LAK on r2SCAN geometries run on amorphous phase of In-Ga-Zn-O with 2:1:2 cation stoichiometry, Ga atom (bonded to 4 O; 2.86 Å from the defect) at interstitial H (charge -1; as H on metal; nearest metals In at 1.8 Å, In at 2.2 Å, Ga at 2.7 Å, Zn at 2.8 Å and Ga at 2.9 Å) (remark: such values missed their lab check; a learned potential made the glass; usually not the lowest form at this charge) finished: ⁷¹Ga QCC (C_Q) = 15.7 MHz
harmonic transition-state theory on rev-vdW-DF2 run on Ru(acac)3* → Ru(acac)2* + acac* step on ruthenium (10-15) bearing 5.9 adsorbed CO per nm², 1.69 nm² cell, acac: acetylacetonate (remark: this method missed its lab check on clean surfaces' barriers; may be too fast, as any rise to the separated fragments isn't counted) finished: log10(kf/s⁻¹) at 200 °C = 10.2, log10(kf/s⁻¹) at 300 °C = 10.8, log10(kf/s⁻¹) at 400 °C = 11.2
PBEsol run on hydroxylated alpha-Al₂O₃ (0001) carrying 15.3 × 10¹⁴ bridging OH/cm², band of the O-H stretch of OH bonded to two Al (the lower in wavenumber of 2 such; one mode per cell) at the reacting site before the step O-H* + SiPh(OMe)3 → O-SiPh(OMe)2* + MeOH, 1.4 nm² cell (remark: such values missed their lab check in r2SCAN+rVV10) finished: harmonic vibrational wavenumber ν̃ = 3674 cm^-1
HSE06 run on O dangling bond (backed by one Si) with added H near the interface of SiO2 on 3C-SiC(001), 3.6 Å into the amorphous SiO2 from interface 1 (remark: one site in one model; its depth differs with its charge; a lower structure may be missing; this method missed its lab check) finished: binding energy (positive if bound) relative to interstitial H 4.9 Å into the amorphous SiO2 (Fermi level at the CBM of 3C-SiC) = 3.98 eV
r²SCAN run on N at interstitial positions of the Σ5 (210)[001] symmetric tilt grain boundary in fcc Cu, one N atom per 0.14 nm² of boundary, pulled along its normal at 0 K with the lateral lattice held, 30-site bicrystal 3.6 Å across at its narrowest with boundaries 12 Å apart (remark: a rearranged structure's, as it gave way in part first, so it may depend much on the loading steps) finished: mean lateral stress at the highest normal stress, tension positive = 9.6 GPa, boundary-plane shear stress at maximum normal stress = 0.0 GPa
DD-PBE0 on HSE06 geometries run on zinc-blende gallium phosphide, Pd_{Ga} center, charge 0, spin 3/2, about Td symmetry (remark: the ground state is unsure) finished: net spin magnetization summed over all Ga sites = 0.35 electrons, net spin magnetization summed over all P sites = 1.79 electrons, net spin magnetization summed over all Pd sites = 0.86 electrons
harmonic transition-state theory on optB88-vdW//rev-vdW-DF2 run on reaction MoO₂Cl₂* → MoOCl₂* + O* on Si-terminated tetragonal MoSi₂(112) precovered with 6.5 CH₃ per nm², 1.24 nm² cell (remark: the same calculation in rev-vdW-DF2 missed its lab check on clean surfaces' barriers; the layer has a lower arrangement that the search missed; the surface itself rearranges; the layer rearranges into a higher form than its reference, and a lower one may exist; may include a further rebuilding of the surface; may be too fast, as any rise to the separated fragments isn't counted) finished: log₁₀ of the reaction probability per gas-surface collision at 300 °C, without blocking by the layer = 0.0
HSE06 run on cubic yttrium oxide, nearest-neighbor N_{O}–Ge_{Y} pair, in its lowest form at each charge (remark: not checked against measurements) finished: lowest eigenvalue of the elastic dipole tensor in charge state 0 (positive for lattice expansion) = -10.4 eV, intermediate principal elastic dipole component, charge 0 (sign convention: positive = expansive) = -9.6 eV, largest principal value of the elastic dipole tensor in charge state 0 (positive for lattice expansion) = -5.4 eV